Simulation summary

## CaCd2Sb2 in P-3m1, cell parameters taken from CaMg2Sb2
GGA-PBEsol results
nearest-neighbor distance averaged over all atoms: 2.931 angstrom
⟨dNN⟩ (Cd site, 4-fold coordination): 2.887 angstrom

## HfWO5 in C2, biaxially strained by +3.6% in the (100) plane
GGA-PBEsol results
mean in-plane normal stress in the tension-positive convention: 8.501 GPa

## ordered Hf0.25Ti0.75Si in Pm, biaxially strained by +2% in the (001) plane
PW91 results
N(E) within ~0.2 eV of EF: 0.317 states/eV per atom
energy difference ΔE with respect to the unstrained lattice: 10.23 meV per atom
mean in-plane normal stress in the tension-positive convention: 5.049 GPa

## InSbTe3, ultrathin sheet, isotropic in-plane strain of -0.75%
PET-OMat-S (machine-learned potential) results
energy difference ΔE with respect to the unstrained lattice: 0.826 meV per atom
average in-plane stress (tensile positive): -0.551 N/m